Calculated properties

formula	symmetry	case	theory	remark	result
reaction Co(iPr-dad)2* → Co(iPr-dad)* + iPr-dad* on Co/Si-terminated CoSi(100) precovered with 15.4 Si per nm²	-	1.56 nm² cell, iPr-dad: 1,4-diisopropyl-1,4-diazabutadiene	r2SCAN+rVV10//rev-vdW-DF2	this method puts whole depositions too far uphill; the surface itself rearranges; an adsorbed state may be short-lived; the layer rearranges into a higher form than its reference, and a lower one may exist; the layer is metastable; the slab's lower magnetic state isn't used	reaction energy (each species adsorbed separately) -3.27 eV
alpha-Al2O3	R-3c	C on Al's site next to C on Al's site, charge +3, spin 1/2, about C1 symmetry, nucleus: C with 3 O at 1.26 to 1.31 Å, part of the defect, 2.83 Å from the atom with the most spin	r2SCAN on HSE06 geometries	-	net spin on the atom (in its Voronoi cell) 0.000 electrons
monoclinic HfO2	P21/c	S on O's site next to Sr on Hf's site, charge -1, spin 1/2, on the O site with 3 Hf at a mean 2.08 Å, about C1 symmetry, nucleus: O with 3 Hf at 2.09 to 2.15 Å, 2.56 Å from the atom with the most spin	r2SCAN on HSE06 geometries	this charge is never the stable one	net spin on the atom (in its Voronoi cell) 0.042 electrons
Si₂Ge-back-bonded Ge dangling bond near the interface of SiO2 with strain-free Si0.25Ge0.75(001)	-	0.9 Å into the Si0.25Ge0.75 from interface 1, total charge 0, reaction: Ge-H + H′2 → Ge-H′ + HH′	r2SCAN	one path at one site in one model; the products have a lower arrangement; the same calculation in HSE06 missed its lab check	energy of the final state relative to the neutral passivated site alone and H2 in the gas 0.71 eV
otherwise H-covered Si(001)-(2×1) with SB steps (nonrebonded)	-	reaction GeCl4(g) → GeCl3* + Cl* (dissociative adsorption) at two neighbouring atoms of a step's edge (bare Si and bare Si), 4.73 nm² surface cell	r2SCAN+rVV10	not checked against measurements	adsorption energy before reaction (negative if bound) -0.41 eV; reaction energy (from the separated reactants to the product) -2.88 eV
4H-CSi	-	La atom occupying a C lattice site, 4H, C(h) site, q = +3, La off-center, no phonon–carrier scattering, defect density 1e20 cm⁻³, orientational average	HSE06 (partly with r2SCAN force constants) + T-matrix and Boltzmann transport	the same calculation in r2SCAN missed its lab check on dopants that give free carriers; the defect's scattering is probably a little low; from a small supercell, whose images affect the defect strongly	lattice thermal conductivity at 300 K (free paths limited by boundaries to 20 nm) 20.9 W/(m K); lattice thermal conductivity at 300 K (free paths limited by boundaries to 100 nm) 37.3 W/(m K); lattice thermal conductivity at 300 K (free paths limited by boundaries to 1000 nm) 52.4 W/(m K)
Zn_Hf near the a-HfO2/a-In3GaZn2O8 interface	-	layer: amorphous HfO2, distance from interface 2: 0.9 Å, bonded atoms: 8 O	HISS	one site in one model; includes a wider rearrangement of the stack; involves a charge at which the stack's own anions bond to each other; not converged with the cell's size; the same calculation in HSE06 missed its lab check	transition level above valence band of amorphous In3GaZn2O8 (+2/0) 1.35 eV
Si-terminated C49-TiSi2(021) with Br in place of one Si atom in the top plane	-	axes a < c < b, Br shifts off its nominal site	BEEF-vdW on rescaled rev-vdW-DF2 geometries	the same calculation in rev-vdW-DF2 missed its lab check on pure metals; the real surface would probably be partly covered by its own adatoms	substitution energy (Br taken from gaseous HBr minus ½ H2, Si returned to solid Si) -1.56 eV; segregation energy (from the like site 5.4 Å deep, negative if this site is favored) -4.77 eV
wurtzite ZnO	P63mc	Ag on Zn's site next to Al on Zn's site, charge +1, spin 1/2, about C1 symmetry, nucleus: Zn with 4 O at 1.96 to 1.99 Å, 3.36 Å from the atom with the most spin	DD-PBE0 on HSE06 geometries	-	quadrupole coupling eQVzz/h of ⁶⁷Zn 7.87 MHz; net spin on the atom (in its Voronoi cell) 0.003 electrons
NH2* on Si/Ti-terminated Ti5Si3(0001)	-	surface cell area 1.44 nm²	rev-vdW-DF2	not checked against measurements; the program warned about an electronic state	mean formation energy per adsorbate (0.7 per nm², against NH3(g) and H2(g)) -1.58 eV; mean formation energy per adsorbate (2.8 per nm², against NH3(g) and H2(g)) -1.35 eV; mean formation energy per adsorbate (4.2 per nm², against NH3(g) and H2(g)) -1.09 eV; mean formation energy per adsorbate (6.9 per nm², against NH3(g) and H2(g)) -0.81 eV; mean formation energy per adsorbate (8.3 per nm², against NH3(g) and H2(g)) -0.71 eV; mean formation energy per adsorbate (9.7 per nm², against NH3(g) and H2(g)) -0.59 eV
α-cristobalite SiO2(101) with 4.9 single silanols per nm²	-	band of the Zr-O stretch of OH bonded to Zr (the lower in wavenumber of 2 such; 2 modes per cell) at the reacting site before the step Zr-O-H* + Hf(NMe2)4 → Zr-O-Hf(NMe2)3* + HNMe2 (earlier: ZrCl4 binds at O-H and loses Cl as HCl, then H2O replaces the grafted group's Cl with OH, releasing HCl (three times)), 1.6 nm² cell	r2SCAN+rVV10	not checked against measurements; less sure, as it couples to atoms that were held	infrared intensity (per cell, field normal to the surface) 1.1 km/mol
a-In-Zn-O (cation ratio In:Zn = 1:2)	-	O atom (neighbours Zn at 1.93 Å (which has 4 O), Zn at 2.05 Å (4 O), Zn at 2.05 Å (4 O), Zn at 2.10 Å (5 O)), defect-free cell from quench 3, reconstructed into a lower-energy geometry, 1 eV spectral smearing, energy scale anchored to the experimental peak of ZnO	LAK with a full core hole on r2SCAN geometries	such values missed their lab check; a learned potential made the glass	onset of the O K-edge absorption (where the cross-section reaches 0.25 Mb) 531.63 eV; centroid of the O K-edge absorption (over 528 to 548 eV) 538.65 eV; peak energy of the O K-edge absorption (1st of 3 peaks) 534.0 eV; peak energy of the O K-edge absorption (2nd of 3 peaks) 539.9 eV; peak energy of the O K-edge absorption (3rd of 3 peaks) 546.2 eV